DFT results

ordered Ge0.5Si0.5O2 (C2) by DFT-PBEsol → mean distance from the Ge site to its 4 nearest neighbours 1.738 Å